Calculated properties

O vacancy decorated with 2 H near the interface of amorphous SiO₂ on amorphous InGaZnO₄ (model no. 2), 1.2 Å deep in a-InGaZnO₄, measured from interface 1
functional: HSE06
remark: one site in one model; shallow levels aren't counted; the passivant doesn't stay bonded at the defect; the defect moves or rebonds away from this site
most stable charge state over the full EF range of the a-InGaZnO₄ bandgap: 4 e

Sn-doped InGaZnO₄ (R3m, 6.25% of In sites, 7.7×10²⁰ cm⁻³), crystal with separate Ga and Zn layers, neutral dopants in a periodic supercell, undoped r2SCAN lattice parameters, without SOC
functional: r2SCAN
remark: the same calculation in HSE06 missed its lab check
calculated ΔEg (undoped host, same electron density, jellium background): -0.001 eV
absorption-edge upshift ΔE (undoped host + jellium, same electron concentration n): 1.007 eV
m*_opt (undoped host + jellium, same electron concentration): 0.390 m₀
bare plasma energy of the jellium-doped host at the same electron density: 1.65 eV

the aqueous cleavage of the Sn-O bond of Sn(CH3)(OH)2-OSn(OH)2CH3 (a cluster model of a tin-oxo resist) by HF2⁻, 3 further explicit waters, etchant at 1 mol/L, an alternative to the lowest path found, a path on which the metal first binds the new group
functional: ωB97M-V/SMD//B3LYP-D4
remark: this method missed its lab check; the metal has fewer neighbors than in many solids, so may react far more easily than its film; the metal may hold too few waters; ωB97M-V's barriers on metals are below measured ones; forms with a further bridge, which can be much lower, were left out
Gibbs energy of activation at 25 °C taken as the largest increase from the reactants or any preceding minimum: 34.5 kJ mol⁻¹

hexagonal SiC(101̄1) (P6₃mc, hexagonal), 4H polytype, 15.5 Å slab, relaxed in the 1×1 cell, cut between atomic planes 0.48 Å apart, with Si outermost on one side and C on the other
functional: r2SCAN
remark: may depend on the slab's thickness; may be a surface state
ionization potential of the Si-terminated surface: 5.38 eV
ionization potential of the C-terminated surface: 4.83 eV

free pair of neutral aluminum and copper atoms, CM-frame energies, classical scattering off the repulsive wall of the lowest electronic state found
functional: scalar-relativistic ωB97M-V
remark: not checked against measurements
transport cross-section σtr at E = 100 eV: 2.85 Å²
transport cross-section σtr at E = 300 eV: 1.72 Å²
transport cross-section σtr at E = 1000 eV: 0.843 Å²
transport cross-section σtr at E = 3000 eV: 0.389 Å²

zincblende BAs, substitutional Cr impurity at the B site, neutral charge state, spin moment 3 μB, defect density 1×10²⁰ cm⁻³, within the RTA at 300 K
functional: PBEsol (partly with r²SCAN force constants) + T-matrix and Boltzmann transport
remark: the same calculation in r2SCAN missed its lab check; leaves out scattering by the defect's spin or reorientation; from a small supercell, whose images affect the defect strongly; rough, as an atom is too loosely held to be harmonic
upper cutoff frequency for 50% of the cumulative phonon thermal conductivity: 5.6 THz
Λph at 50% cumulative κph: 53 nm

an isolated pair of neutral Ar and Sb atoms, lowest electronic state found
functional: scalar-relativistic r²SCAN
energy of the next electron configuration found above the lowest at 0.9 Å separation: 0.20 eV
energy of the next electron configuration found above the lowest at 2.2 Å separation: 0.74 eV
energy of the next electron configuration found above the lowest at 2.4 Å separation: 0.02 eV
energy of the next electron configuration found above the lowest at 2.6 Å separation: 0.53 eV
energy of the next electron configuration found above the lowest at 2.8 Å separation: 0.93 eV

aqueous cleavage of the Si-Si bond of SiH3-SiH3 (a cluster model of silicon) by acid hydrolysis with H3O⁺, 3 more waters included explicitly, 1 mol dm⁻³ etchant, proceeds directly with no adduct
functional: PBE0-D3(BJ)/SMD//B3LYP-D4
remark: this method missed its lab check; probably too high, as the hydronium must stay beside the bond
Gibbs energy of activation at 25 °C taken as the largest increase from the reactants or any preceding minimum: 167.6 kJ mol⁻¹
base-10 logarithm of the per-bond Eyring rate in s⁻¹ at 25 °C and an etchant concentration of 1 mol L⁻¹: -16.6

amorphous InGaZnO4 of low density (5.53 g/cm³), O atom (bonded to 1 Ga and 2 Zn at 1.77 to 1.99 Å), defect-free, quenched sample 3
functional: LAK on r²SCAN geometries
remark: such values missed their lab check; a learned potential made the glass; the sign means little, as η is near 1
¹⁷O C_Q: -4.46 MHz

bare Mo(110), reaction SiHMe3 → SiMe3* + H* (dissociative adsorption), 1.12 nm² cell
functional: RPBE//r²SCAN+rVV10
remark: not checked against measurements
reaction energy with the separated reactants as the zero of energy, to the product: -0.61 eV

PtCu3 (Pm-3m), r2SCAN structure
functional: LAK + Boltzmann transport with a constant mean free path
remark: not checked against measurements
orbital MR (B ⊥ I, Bλ = 100 T nm, three-axis average): 0.84 %
orbital MR (B ⊥ I, Bλ = 1000 T nm, three-axis average): 17 %
longitudinal orbital magnetoresistance Δρ/ρ at Bℓ = 100 T nm, averaged over three axes: 0.12 %
longitudinal orbital magnetoresistance Δρ/ρ at Bℓ = 1000 T nm, averaged over three axes: 2.1 %

an interstitial O2 molecule in amorphous Ga-Zn oxide (Ga:Zn = 1:1), charge 0, as a triplet O2 molecule, with O bonded to no metal, and O bonded to no metal
functional: r2SCAN
remark: a learned potential made the glass
length of the O-O bond: 1.214 Å
harmonic wavenumber of the highest localised defect vibration (host immobilised): 1511 cm^-1
average partial charge of that oxygen from Bader analysis: -0.07 e

amorphous InGaZnO_x (In/Ga/Zn molar ratio 4/1/1), Zn atom (bonded to 4 O; 2.31 Å from the defect) at interstitial H (charge +1; as a hydroxyl; nearest metals Zn at 2.2 Å, Zn at 2.3 Å, In at 2.7 Å, In at 2.7 Å and In at 2.8 Å)
functional: HSE06 on r²SCAN geometries
remark: such values missed their lab check; a learned potential made the glass; includes a lasting rearrangement of the glass; the sign means little, as η is near 1
⁶⁷Zn NMR quadrupolar coupling parameter C_Q: -17.6 MHz

2-atom Ru cluster on bare Si0.5Ge0.5(100), with buckled dimers (p(2×2)), lowest energy found, reactions with the surface allowed
functional: PBEsol
remark: the same calculation in r2SCAN+rVV10 missed its lab check; may include a change of the surface itself; an atom lies within the surface; it reacts with the surface, and a lower structure may well be missing
binding energy per atom relative to isolated adatoms (positive = bound): 0.78 eV
excess energy per atom relative to the bulk metal: 1.02 eV
mean adsorption energy per atom relative to free atoms (positive = exothermic): 6.75 eV

(100) facet of HfF₄, reaction Hf(acac)2* + F* + Sn(acac)2(g) → Hf(acac)3* + SnF(acac)(g) at a top Hf atom (originally bonded to 6 F), surface area of 1.52 nm² per cell
functional: HSE06-D3(BJ)//r²SCAN+rVV10
remark: not checked against measurements; a state may be metastable
reaction energy ΔE for taking up the ligand: 0.49 eV

RuAl(110) with 4.0 bromine atoms per square nanometre on the terrace, etch step *AlBr + *Br → AlBr2(g) (the Al is an adatom, and takes Br from the terrace), surface area of 1.00 nm² per cell
functional: r²SCAN+rVV10
remark: not checked against measurements; r2SCAN+rVV10's magnetism here may be an artefact
ΔE_rxn with the product adsorbed in its lowest-energy form found: 0.45 eV

gas-phase reaction InEt2(hmds) + NH3 → InEt(NH2)(hmds) + C2H6, hmds: bis(trimethylsilyl)amido
functional: CCSD(T)//PBE0-D3(BJ)
remark: not checked against measurements; the barrier from the reactants' complex may be much higher
Δ‡H (one step, 298 K, from separated reactants): 85.6 kJ mol⁻¹

GaP (gallium phosphide), substitutional Ru impurity at the Ga site, overall spin moment 2 μB when the defect charge is -1, 3 μB when it is -2
functional: r2SCAN
remark: the spin is unsure
ΔQ (-1/-2): 1.80 amu^½ Å
largest single-atom relaxation between charge states -1 and -2: 0.10 Å

amorphous TiO₂ with 4.1×10¹⁴ OH/cm², reaction HfCpCl3 → Hf(C5H5)Cl2* + Cl* (HfCpCl3 = trichloro(cyclopentadienyl)hafnium), A = 1.46 nm² per cell
functional: optB88-vdW//r²SCAN+rVV10
remark: not checked against measurements; one patch of a glass that a learned potential made; the product is barely a minimum
reaction energy before product desorption, relative to the separated reactants: -1.39 eV

cubic Cu (Fm3̄m, cubic), unsupported 0.62-nm-thick nanosheet with (111) faces, made, slab of 3 atomic layers, ordered N adlayer (9 atoms/nm²) on the top surface
functional: r2SCAN
remark: this method missed its lab check on elements' work functions; the adsorbed layer is unstable against desorbing as molecules
electron work function W, mean of the top and bottom sides: 5.67 eV

surface reaction Al(N(CH₃)₂)(acac)(ads) → Al(acac)(ads) + N(CH₃)₂(ads) on the Al/Co termination of CoAl(110), acac: acetylacetonate
functional: r²SCAN+rVV10//rev-vdW-DF2
remark: this method puts whole depositions too far uphill; the slab's lower magnetic state isn't used
reaction energy relative to isolated adsorbed species, without coadsorbate interactions: 0.26 eV

gas-phase dissociation ZnEt(NHtBu)⁻ → ZnEt + NHtBu⁻
functional: ωB97M-V//ωB97X-D3(BJ)
remark: not checked against measurements; the ion is at best metastable
energy change on dissociation at 0 K: 2.25 eV

an O vacancy in amorphous In-Zn oxide (In:Zn = 1:2), 156-atom sample no. 5
functional: DD-PBE0 + transition-state theory with r²SCAN prefactors
remark: a learned potential made the glass; not checked against measurements; the highest saddle's energy is only estimated
log10 defect diffusivity (cm²/s), 100 °C, EF at conduction band minimum, trapping at q = 0: -18.1
log10 defect diffusivity (cm²/s), 200 °C, EF at conduction band minimum, trapping at q = 0: -14.4
log10 defect diffusivity (cm²/s), 300 °C, EF at conduction band minimum, trapping at q = 0: -12.0
log10 defect diffusivity (cm²/s), 400 °C, EF at conduction band minimum, trapping at q = 0: -10.3

Cs2AgAuCl6 (Fm-3m), r2SCAN structure
functional: PBEsol + Boltzmann transport with a constant relaxation time
remark: the same calculation in r2SCAN missed its lab check on Hall coefficients for a constant mean free path; without dispersion, so weakly bound layers or chains may lie too far apart; the mean Hall coefficient's sign depends on the scattering that is assumed
ordinary RH (295 K, B → 0): 5.75 ×10⁻¹⁰ m³/C